BEEF-vdW on rescaled rev-vdW-DF2 geometries gives As in place of one Pt atom 1.0 Å below the Si-terminated PtSi(011) surface (axes b < a < c, As relaxes off the site) (remark: the same calculation in rev-vdW-DF2 missed its lab check on pure metals) a substitution energy (As taken from gaseous AsH3 minus 3/2 H2, Pt returned to solid Pt) of 0.65 eV and a segregation energy (from the like site 4.0 Å deep, negative if this site is favored) of -1.73 eV. DFT-r2SCAN gives a Zn atom (bonded to 4 O; 2.32 Å from the defect) at interstitial H (charge +1; as a hydroxyl; nearest metals Zn at 2.3 Å, In at 2.6 Å, In at 2.6 Å, Zn at 2.6 Å and In at 2.9 Å) in a-In-Zn-O (cation ratio In:Zn = 2:1) (remark: not checked against measurements; a learned potential made the glass; without the cell's charged background, about 0.2 eV higher per unit of positive charge; with the core hole its sign may differ) an initial-state Zn 1s binding-energy shift (relative to its element's mean in the defect-free film) of 0.15 eV and an initial-state Zn 1s binding-energy shift (relative to the same atom without the defect) of 0.13 eV. PBEsol ΔSCF on HSE06 geometries predicts that an O atom (bonded to 1 Ga at 1.97 Å, 1 Zn at 2.09 Å and 2 In at 2.11 to 2.45 Å; 1.2 Å from the defect's centre; 6.8 Å into the amorphous InGaZnO4 from the interface) at an O vacancy (charge +2; 6.4 Å into the amorphous InGaZnO4 from the interface) in a stack of amorphous Al2O3 on amorphous InGaZnO4 (remark: atoms' shifts narrowly missed their lab check; one small model of the interface; includes a wider rearrangement of the stack; atoms move off their sites; the defect has rebonded away from its first site) has a core-level O 1s binding-energy shift (relative to the mean line inside the amorphous InGaZnO4 without the defect) of 0.88 eV, an initial-state part of the O 1s shift (relative to the mean line inside the amorphous InGaZnO4 without the defect) of 1.03 eV and a final-state (screening) part of the O 1s shift (relative to the mean line inside the amorphous InGaZnO4 without the defect) of -0.15 eV. r2SCAN+rVV10 gives the etch step Cl2(g) → Cl (on the site's neighbour Si) + Cl (on the site's own Si), with the surface's Si-Si parted (the first reaction of Cl2 near the Si-O back bond of (*O)(*Si)(*SiCl)SiCl; O inserted in one of its back bonds) on Si(100)-2×1 with the dangling bond of every dimer atom saturated by one Cl (in-plane cell area of 1.18 nm²) (remark: its k-points omit Γ, so the gap may be too wide) a highest occupied level of the slab (before the step, relative to vacuum) of -6.27 eV and a lowest unoccupied level of the slab (before the step, relative to vacuum) of -4.56 eV.